Computed values

HSE run on diamond cubic silicon [No. 227], defect pair of tin on a lattice site and fluorine at an interstitial site, charge 0, spin 1/2, about Cs symmetry, nucleus: Si with 3 Si at 2.33 Å and 1 Sn at 2.51 Å, 2.51 Å from the atom with the most spin (remark: this charge is never the stable one; probably depends on the cell's size; the isotropic part lacks core polarization) finished: smallest-magnitude principal value of the ²⁹Si hyperfine tensor = -39.1 MHz, intermediate-magnitude principal value of the ²⁹Si hyperfine tensor = -39.7 MHz, ²⁹Si principal hyperfine coupling constant of largest magnitude = -49.7 MHz
HSE run on 4H-silicon carbide, magnesium incorporated on the silicon sublattice, 4H polytype, charge +1, spin 3/2, on the quasi-cubic site of Si, about C3v symmetry, nucleus: Si with 4 C at 1.86 to 1.90 Å, 1.86 Å from the atom with the most spin, mean of 6 alike (remark: the isotropic part lacks core polarization) finished: smallest-magnitude principal value of the ²⁹Si hyperfine tensor = 7.53 MHz, intermediate-magnitude principal value of the ²⁹Si hyperfine tensor = 8.42 MHz, ²⁹Si principal hyperfine coupling constant of largest magnitude = 8.65 MHz
HSE run on alpha-quartz silicon dioxide [No. 154], germanium incorporated on the silicon sublattice, charge -1, spin 1/2, about C1 symmetry, nucleus: Si with 4 O at 1.60 to 1.64 Å, 2.97 Å from the atom with the most spin (remark: a lower, rearranged state exists; the isotropic part lacks core polarization) finished: smallest-magnitude principal value of the ²⁹Si hyperfine tensor = 9.72 MHz, intermediate-magnitude principal value of the ²⁹Si hyperfine tensor = 11.0 MHz, ²⁹Si principal hyperfine coupling constant of largest magnitude = 11.7 MHz
HSE run on beta-silicon nitride [No. 176], defect pair of silicon on the nitrogen site and a vacant nitrogen site, charge +1, spin 1/2, on the N site with 3 Si at a mean 1.73 Å and the N site with 3 Si at a mean 1.74 Å, about C1 symmetry, nucleus: Si with 4 N at 1.72 to 1.73 Å, 2.9 Å from the atom with the most spin (remark: the isotropic part lacks core polarization) finished: smallest-magnitude principal value of the ²⁹Si hyperfine tensor = -22.6 MHz, intermediate-magnitude principal value of the ²⁹Si hyperfine tensor = -22.6 MHz, ²⁹Si principal hyperfine coupling constant of largest magnitude = -29.0 MHz
HSE run on sinoite (disilicon dinitride oxide), defect pair of nitrogen on the oxygen site and a vacant oxygen site, charge +2, spin 1/2, about Cs symmetry, nucleus: Si with 1 O at 1.62 Å and 3 N at 1.71 to 1.73 Å, 3.88 Å from the atom with the most spin, mean of 2 alike (remark: the isotropic part lacks core polarization) finished: smallest-magnitude principal value of the ²⁹Si hyperfine tensor = 0.76 MHz, intermediate-magnitude principal value of the ²⁹Si hyperfine tensor = 1.64 MHz, ²⁹Si principal hyperfine coupling constant of largest magnitude = 1.68 MHz